When an unsupported 6-cation-layer (001) slab cleaved from ferroelectric o-HfO2 (Pca21) (polar axis c, 1×2 cell, with 2 × (OH⁻ added on the positive face and H⁺ added on the negative face), doped with 1 La for Hf and 1 F for O per 52 Å² cell, dopants in the outermost cation layer at the polarization's negative face) is calculated with r2SCAN+rVV10 (remark: not checked against measurements), the solution energy (taking up hexagonal La2O3 and HF and giving off monoclinic HfO2 and H2O) is -2.985 eV per La.